{"compound": "Mn2FeCo7", "space_group": "No. 1", "method": "PBEsol", "DOS near E_F (about ±0.4 eV) [states/eV per atom]": 1.343, "spin polarization around the Fermi energy [%]": -27.82, "maximum atom-resolved spin moment [μB]": 2.571, "energy of mixing ΔE_mix (reference states: MnFe4 and MnCo4, both in space group C2/m) [meV atom⁻¹]": -7.169}